First-principles data

triclinic ZnTaO$_{3}$ (space group P-1) / DFT-HSE06 / theoretical E$_{g}$ 2.68 eV
tetragonal LiIn$_{3}$As$_{2}$S$_{2}$ (space group P-4m2) / r2SCAN+rVV10 / modulus of elasticity in shear 23 GPa / elastic modulus 59 GPa
tetragonal CaLa$_{2}$SnN (space group P4/mmm) / DFT-r2SCAN / density 5.83 g/cm^3 / formation energy with respect to competing phases 10 meV per atom / cohesive energy 4.74 eV/atom / N(E$_{F}$) 0.44 per eV per atom
SrCaO2 (space group P4/mmm) / DFT-r2SCAN / density 4.25 g/cm^3 / formation energy with respect to competing phases 54 meV per atom / cohesive energy 5.43 eV/atom
rhombohedral RbTbO$_{2}$ (10-17) (space group R-3m) / r2SCAN+rVV10 / surface energy per unit area 0.82 J/m^2
tetragonal ZrMn$_{4}$Si$_{2}$ (space group P4$_{2}$/mnm), double counting: fixed, bands: pbesol, kelvin: 600 / PBEsol+DMFT at 600 K with a fixed double counting, paramagnetic / DMFT spectral gap in the paramagnetic state 0.0 eV / DMFT mass enhancement 2.88 / DMFT electronic specific heat coefficient per formula unit 53.3 mJ/(mol K²) / largest long-time local moment (z component, paramagnetic DMFT) 1.42 μ_B / largest DMFT instantaneous local moment m$_{inst}$ along the spin quantisation axis 2.47 μ_B
Rb2LiNbS4 (space group Fddd) / r2SCAN+rVV10 / E$_{f}$ -1.43 eV/atom
Gd3RuO7 (space group Cmcm), U: 5, valence: 3 / r2SCAN+U, with Gd³⁺ and U = 5 eV / highest filled 4f level in r2SCAN+U -5.1 eV / energy position of the first unoccupied 4f state from r²SCAN+U 6.4 eV
spinel CuTi2S4 (space group Fd-3m) / DFT-PBEsol / modulus of elasticity in shear 37 GPa / elastic modulus 100 GPa
trigonal V$_{8}$Ga$_{4}$CN$_{3}$ (space group P-3m1) / DFT-r2SCAN / average volume per atom 11.6 A^3/atom
triclinic AgTiF$_{6}$ (space group P-1) / DFT-HSE06 / theoretical direct gap E$_{g}$^dir 2.98 eV / theoretical band gap including spin-orbit coupling 2.93 eV
trigonal ZrNb$_{3}$In$_{2}$C$_{2}$ (space group P3m1) / derived from VASP (r2SCAN) and from the RPA on formation and cohesion (on r2SCAN's orbitals) / ΔE$_{f}$(RPA) − ΔE$_{f}$(DFT) 0.001 eV/atom
orthorhombic CaTi$_{3}$Bi$_{4}$ (space group Fmmm) / DFT-r2SCAN / average volume per atom 24.4 A^3/atom
tetragonal Th$_{3}$Al$_{2}$C$_{2}$ (110) (space group I4/mmm) / DFT-r2SCAN / surface energy per unit area 1.20 J/m^2
L21 Co$_{2}$FeIn / DFT-r2SCAN / modulus of elasticity in shear 74 GPa / elastic modulus 194 GPa
monoclinic Ba$_{3}$Y$_{2}$Cu$_{2}$PtO$_{10}$ (space group C2/m) / DFT-HSE06 / total magnetic moment per atom 0.00 μB/atom